First-principles data

HSE06 run on B4PBiSb2 (space group R3m, #160) finished: computed smallest direct gap = 0.863 eV